evGW0@r²SCAN run on PbFCl-type bismuth oxybromide, -4.5% (001) biaxial strain finished: calculated smallest direct gap = 4.877 eV, median optical excitation energy = 7.741 eV [expt.: unstrained BiOBr (P4/nmm): smallest direct gap 3.0 eV (293 K, optical absorption)]
GGA-PBEsol run on Cr4Co2CAs [P-3m1] (remark: without LO-TO splitting) finished: ω_max(Γ) = 739 1/cm
CHGNet 0.3.0 (machine-learned potential) run on zirconium monogermanide [Pnma, #62], -0.75% (001) biaxial strain finished: strain energy = 0.858 meV/atom, average of the two in-plane principal stresses (tension taken as positive) = -1.024 GPa
MACE-MPA-0 (machine-learned potential) run on Co₄FePtNi₁₂ [P-1, #2] finished: average volume per atom = 11.3 Å3/atom
r²SCAN run on In₂Sn₇ [P-31m, #162] finished: unit cell dimension a = 5.790 Å, unit-cell edge length c = 8.450 Å, theoretical density = 7.178 g/cm^3, mean NN distance = 3.333 Å, d_min(In–first shell) = 3.343 Å, d_max from In to its first coordination shell = 3.447 Å
r²SCAN run on Ga4SnSb2Te [Fmm2], +0.8% biaxial strain in the (001) plane finished: calculated band gap = 0.00 eV
GGA-PBEsol run on Ba2HfO4 [I4/mmm], -1% biaxial strain in the (110) plane finished: strain energy = 2.567 meV/atom, average of the two in-plane principal stresses (tension taken as positive) = -2.377 GPa
GLLB-SC run on Ba₂Ge₂AsP₃ [C2, #5], +1.6% axial strain in the [001] direction finished: calculated smallest direct gap = 1.477 eV
r²SCAN+D3(BJ) run on α-arsenic telluride, +1% axial strain in the [001] direction (remark: doubtful) finished: directionally averaged hole effective mass (harmonic mean) = 0.161 m₀ [expt.: unstrained As2Te3 (C2/m): hole mass 0.5 m_e]
LDA run on C₇H₆ClNO₄S [P-1, #2] finished: calculated smallest direct gap = 2.498 eV
rev-vdW-DF2 run on Ti₃In [P4/mmm, #123] finished: average volume per atom = 17.9 Å3/atom
LDA run on Rb₄HfSe₄ [I-42m, #121], +2.25% (001) biaxial strain, out-of-plane dimension fixed finished: calculated band gap = 1.84 eV
r²SCAN run on RuSi3O8 [Immm] finished: average volume per atom = 8.5 Å3/atom
PBEsol+DMFT run on NaNbO₂ [P-6m2, #187] finished: calculated band gap = 1.85 eV
r²SCAN run on TaCu₃ [P-6m2, #187] finished: electronic DOS in a window of about ±0.2 eV centered on the Fermi energy = 0.506 states/eV per atom, average electron speed at the Fermi level = 5.481 10⁵ m/s, modulus of rigidity (Hill average) = 37.70 GPa, VRH Young's modulus = 104.6 GPa, C11 = 194.6 GPa, C12 = 154.8 GPa
GGA-PBEsol run on PbZn₅S₄Te₂ [R3, #146] finished: E_f = -0.57 eV atom⁻¹